Task: estimate the DFT-r2SCAN result for SrCrS2 (space group P4/nmm) (on the lattice of BaCrS2).
Answer: electronic DOS in a window of about ±0.2 eV centered on the Fermi energy 0.161 states/eV per atom, spin polarisation of the electronic states near the Fermi level 100 % and maximum local spin moment 3.680 Bohr magnetons

Q: What does SCAN give for V5Al (space group C2/m)?
A: The electronic DOS in a window of about ±0.2 eV centered on the Fermi energy is 1.225 states/eV per atom.

Q: What does rev-vdW-DF2 give for Ga2SeTe2 (space group R3m)?
A: The electronic DOS in a window of about ±0.2 eV centered on the Fermi energy is 0.408 states/eV per atom.

Q: What does DFT-r2SCAN give for Hf₄BC₃ (space group #221) (uniaxial strain ∥ [111]: +2.4%, transverse dimensions constant)?
A: The electronic DOS in a window of about ±0.2 eV centered on the Fermi energy is 0.257 states/eV per atom and the uniaxial tensile stress (negative in compression) is 10.12 GPa.

Q: What does DFT-PBEsol give for CaAu₄In₂Sn (space group #166)?
A: The electronic DOS in a window of about ±0.2 eV centered on the Fermi energy is 0.360 states/eV per atom.

Q: What does rev-vdW-DF2 give for InNbS₃ (space group #11) (biaxially strained by -0.5% in the (100) plane)?
A: The electronic DOS in a window of about ±0.2 eV centered on the Fermi energy is 0.201 states/eV per atom, the strain energy E_s is 0.477 meV per atom and the direction-averaged in-plane stress σ_ip (positive for tension) is -0.632 GPa.

Task: estimate the HSEsol result for MgZnSn (space group P63/mmc) (on the lattice of MgZnGe).
Answer: electronic DOS in a window of about ±0.2 eV centered on the Fermi energy 0.137 states/eV per atom

Task: estimate the revTPSS result for AgZrNO (space group P4/mmm) (at 10 GPa).
Answer: electronic DOS in a window of about ±0.2 eV centered on the Fermi energy 0.220 states/eV per atom and average band velocity magnitude at E_F 6.577 10⁵ m/s

Task: estimate the DFT-PBEsol result for Re₃Fe (space group #194) (cell parameters taken from Mn₃Fe).
Answer: electronic DOS in a window of about ±0.2 eV centered on the Fermi energy 0.742 states/eV per atom

Q: What does DFT-r2SCAN give for NiPt₄Al₅ (space group #156) (cell parameters taken from NiAg₄Al₅)?
A: The electronic DOS in a window of about ±0.2 eV centered on the Fermi energy is 0.418 states/eV per atom.

Task: estimate the WC result for AuSnP (space group #5) (cell parameters taken from AuSnAs).
Answer: electronic DOS in a window of about ±0.2 eV centered on the Fermi energy 0.125 states/eV per atom

Q: What does DFT-r2SCAN give for YCo₂Zn (space group #51)?
A: The electronic DOS in a window of about ±0.2 eV centered on the Fermi energy is 0.521 states/eV per atom, the spin polarisation of the electronic states near the Fermi level is -16.58 % and the maximum local spin moment is 1.810 Bohr magnetons.

Task: estimate the DFT-HSE06 result for NiAgSn₂ (space group #11) (uniaxial strain ∥ [010]: -4.5%, transverse dimensions constant).
Answer: electronic DOS in a window of about ±0.2 eV centered on the Fermi energy 0.270 states/eV per atom, strain energy E_s 14.59 meV per atom and uniaxial tensile stress (negative in compression) -5.269 GPa

Task: estimate the DFT (LDA) result for Mg6AgGa2 (space group P-62m).
Answer: electronic DOS in a window of about ±0.2 eV centered on the Fermi energy 0.378 states/eV per atom

Task: estimate the DFT (LDA) result for Nb₃Si₂ (space group #127).
Answer: electronic DOS in a window of about ±0.2 eV centered on the Fermi energy 0.702 states/eV per atom

Q: What does r2SCAN+rVV10 give for SnPbAs₂ (space group #160) (+2.4% shear, axes [112̄0] and [11̄00])?
A: The electronic DOS in a window of about ±0.2 eV centered on the Fermi energy is 0.420 states/eV per atom, the average band velocity magnitude at E_F is 7.860 10⁵ m/s, the strain energy E_s is 1.471 meV per atom and the shear component of the stress tensor is 0.760 GPa.

Task: estimate the DFT-HSE06 result for Ti₂Ru₇ (space group #69) (under uniaxial strain of +0.5% in the [001] direction).
Answer: electronic DOS in a window of about ±0.2 eV centered on the Fermi energy 0.848 states/eV per atom, strain energy E_s 0.221 meV per atom and uniaxial tensile stress (negative in compression) 1.090 GPa

Task: estimate the DFT-r2SCAN result for orthorhombic PdSn (under uniaxial strain of +1.5% in the [100] direction).
Answer: electronic DOS in a window of about ±0.2 eV centered on the Fermi energy 0.230 states/eV per atom, strain energy E_s 0.793 meV per atom and uniaxial tensile stress (negative in compression) 0.809 GPa

Q: What does HISS give for Fe₃Pt₄Ga (space group #47)?
A: The electronic DOS in a window of about ±0.2 eV centered on the Fermi energy is 0.227 states/eV per atom, the spin polarisation of the electronic states near the Fermi level is -16.95 % and the maximum local spin moment is 3.563 Bohr magnetons.

Q: What does DFT-r2SCAN give for Mg4Pt2GaPb (space group P-6m2)?
A: The electronic DOS in a window of about ±0.2 eV centered on the Fermi energy is 0.190 states/eV per atom.

Task: estimate the DFT-HSE06 result for NbIr₄Al (space group #216).
Answer: electronic DOS in a window of about ±0.2 eV centered on the Fermi energy 0.638 states/eV per atom

Q: What does DFT (LDA) give for Ca₃Ag₂Ga (space group #123) ((100)-plane biaxial strain: +2%, cell clamped out of plane)?
A: The electronic DOS in a window of about ±0.2 eV centered on the Fermi energy is 0.621 states/eV per atom.

Task: estimate the DFT-r2SCAN result for Ti2CoCu (space group I4/mmm).
Answer: electronic DOS in a window of about ±0.2 eV centered on the Fermi energy 0.772 states/eV per atom, spin polarisation of the electronic states near the Fermi level -0.93 %, Hill shear modulus 57.93 GPa, Young's modulus (Voigt–Reuss–Hill average) 152.0 GPa, c11 181.8 GPa and c12 100.5 GPa

Task: estimate the DFT (LDA) result for TaSe₂ (space group #166) (uniaxial strain ∥ [11̄00]: +2.4%, transverse dimensions constant).
Answer: electronic DOS in a window of about ±0.2 eV centered on the Fermi energy 0.600 states/eV per atom and average band velocity magnitude at E_F 4.541 10⁵ m/s

Q: What does optPBE-vdW give for Ta₃RhFe₂Al₃ (space group #189) (remark: doubtful: the average over energy may be far from the value at the Fermi level itself, and can even change the other way)?
A: The electronic DOS in a window of about ±0.2 eV centered on the Fermi energy is 0.649 states/eV per atom.

Q: What does DFT-PBEsol give for Lu4AuCu2Ga (space group R-3m) (on the lattice of Sc4AuCu2Ga)?
A: The electronic DOS in a window of about ±0.2 eV centered on the Fermi energy is 0.591 states/eV per atom, the Hill shear modulus is 48.10 GPa, the Young's modulus (Voigt–Reuss–Hill average) is 129.8 GPa, the c11 is 222.7 GPa, the c12 is 109.7 GPa and the c13 is 96.88 GPa.

Q: What does WC give for Zr₄AuHgC₂ (space group #187)?
A: The electronic DOS in a window of about ±0.2 eV centered on the Fermi energy is 0.641 states/eV per atom.

Q: What does DFT-PBEsol give for Sc₂SbTe (space group #166)?
A: The electronic DOS in a window of about ±0.2 eV centered on the Fermi energy is 0.504 states/eV per atom, the average band velocity magnitude at E_F is 5.033 10⁵ m/s, the Hill shear modulus is 38.52 GPa, the Young's modulus (Voigt–Reuss–Hill average) is 97.56 GPa, the c11 is 118.8 GPa and the c12 is 37.61 GPa.

Task: estimate the r2SCAN-L result for InGaAlSb₃ (space group #107).
Answer: electronic DOS in a window of about ±0.2 eV centered on the Fermi energy 0.479 states/eV per atom

Q: What does DFT-r2SCAN give for AuPd₄ (space group #139)?
A: The electronic DOS in a window of about ±0.2 eV centered on the Fermi energy is 1.618 states/eV per atom.

Q: What does r2SCAN+rVV10 give for Ir8Ni (space group I4/mmm) (-0.75% uniaxial strain along [100])?
A: The electronic DOS in a window of about ±0.2 eV centered on the Fermi energy is 1.036 states/eV per atom.

Q: What does DFT-HSE06 give for PdCuPTe₂ (space group #36)?
A: The electronic DOS in a window of about ±0.2 eV centered on the Fermi energy is 0.204 states/eV per atom.